1. beta-Si3N4 (P63/m), Sc atom occupying a Si lattice site, lowest formation energy configuration for each q: DFT-HSE06 (remark: not checked against measurements) minimum eigenvalue of the elastic dipole tensor P(q = -1), electron chemical potential at the VBM (positive for a defect that expands the host) 13.3 eV, median eigenvalue of Pij for q = -1 and EF = Ev (positive = lattice expansion) 20.8 eV, most positive principal value of the elastic dipole tensor for charge state -1, Fermi level pinned at the VBM (positive for an expansive defect) 24.2 eV
2. clean Co(0001) single-crystal surface, ordered monolayer of the thiol C4H10S (R-SH → RS* + ½ H2, R = butyl): rev-vdW-DF2 (remark: not checked against measurements; a small difference, which magnifies errors) ΔE per added molecule (3.81 → 4.76 molecules/nm², ΔE < 0 favorable) -1.9 eV, ΔE per added molecule (4.76 → 5.44 molecules/nm², ΔE < 0 favorable) -2.0 eV
3. gas-phase ion-pair formation e⁻ + GaMe2(CF3) → GaMe(CF3)⁺ + CH3⁻ + e⁻: PBE0-D3(BJ)//ωB97X-D3(BJ) (remark: not checked against measurements) thermochemical threshold at 0 K 10.20 eV
4. polar orthorhombic (Pca21) HfO2 with Al on 12.5% of the cation sites, Ti on 6.25% of the cation sites and compensating vacancies on 3.12% of the O sites, stress-free, one quasi-random Hf26Al4Ti2O62 cell, single domain, axis 1 the long one and 3 along the polarization as counted from fluorite: DFT-PBEsol (remark: not checked against measurements; the polar phase is strongly distorted; uncertain, as one strain is very soft) piezoelectric strain coefficient d33 -5.7 pm/V, piezoelectric strain coefficient d31 -5.5 pm/V, piezoelectric strain coefficient d32 -1.6 pm/V, piezoelectric strain coefficient d15 -8.6 pm/V, piezoelectric strain coefficient d24 9.5 pm/V
5. amorphous HfF4, reaction Hf(PMe3)* + PMe3(g) → Hf(PMe3)2* at a top Hf atom (originally bonded to 6 F), lateral cell area of 1.39 nm²: ωB97M-V//r2SCAN+rVV10 (remark: not checked against measurements; a state may be metastable; one site of one small amorphous model) ΔE_rxn for the ligand-uptake step -0.52 eV
6. InGaZnO4 (amorphous, low density, 4.75 g/cm³), O atom (bonded to 2 Ga and 1 Zn at 1.82 to 2.01 Å) (the higher in coupling of 2 such), quenched structure 2, no defects: HSE06 on r2SCAN geometries (remark: such values missed their lab check; a learned potential made the glass) ¹⁷O NMR quadrupolar coupling parameter C_Q 6.04 MHz
7. C_i (intralayer) in free-standing monolayer 2H-WS2: r2SCAN+rVV10 (remark: the same atoms are lower as another defect; not checked against measurements) formation energy when neutral (from graphite) 5.04 eV
8. the transition state in the aqueous cleavage of the In-N bond of In(OH)2(H2O)-NHIn(OH)2(H2O) (a cluster model of InN) by acid hydrolysis with H3O⁺, 3 further explicit waters, etchant at 1 mol/L, hydrolysis; at this point: In-N breaks and 2 H transfers: B3LYP-D4/C-PCM In–N(leaving group) distance 3.014 Å, magnitude of the imaginary frequency ν‡ 150 1/cm